First-principles data

elementary step HI* → H* + I* over the silicon-terminated (112) facet of tetragonal WSi2 with chlorine preadsorbed at 4.8 atoms nm⁻², in-plane cell area 1.24 nm² / optB88-vdW//rev-vdW-DF2 (remark: the same calculation in rev-vdW-DF2 missed its lab check on clean surfaces' barriers; the surface itself rearranges; the layer rearranges into a higher form than its reference, and a lower one may exist) / activation barrier for the back reaction starting from separately adsorbed products: 1.35 eV
added Hf atom in a-Zr41Si11N48, optimized from starting points in the largest free-volume pockets, avg. over sites / DFT (r2SCAN) (remark: a learned potential made the glass) / Bader charge of Hf at the transition state of the easiest hop: 1.87 e / Bader volume of Hf at the saddle point of the lowest-barrier hop: 14.8 Å3 / magnetic moment on Hf at the transition state for the lowest-energy-barrier hop: 0 μB / d_NN(Hf) at the saddle point of the lowest-barrier hop: 2.08 Å